Simulation summary

1. Al vacancy in the near-interface region of SiO$_{2}$ on polar-face Al$_{0.25}$Ga$_{0.75}$N, 1.4 Å into the Al0.25Ga0.75N from interface 2, the N face, (000-1), of Al0.25Ga0.75N against SiO2, at a site bonded to 4 N: r2SCAN meta-GGA (remark: one site in one model; shallow levels aren't counted; the defect moves or rebonds away from this site; includes a wider rearrangement of the stack) thermodynamically stable charge state for E$_{F}$ at the Al$_{0.25}$Ga$_{0.75}$N valence band maximum 3 e, q (E$_{F}$ at Al$_{0.25}$Ga$_{0.75}$N CBM) -3 e
2. N vacancy with 2 F atoms added near the interface between Si$_{3}$N$_{4}$ and the polar faces of Al$_{0.25}$Ga$_{0.75}$N, 1.4 Å into the Al0.25Ga0.75N from interface 1, the metal face, (0001), of Al0.25Ga0.75N against Si3N4: HISS (remark: one site in one model; shallow levels aren't counted) thermodynamically stable charge state for E$_{F}$ at the Al$_{0.25}$Ga$_{0.75}$N valence band maximum 1 e, q (E$_{F}$ at Al$_{0.25}$Ga$_{0.75}$N CBM) -1 e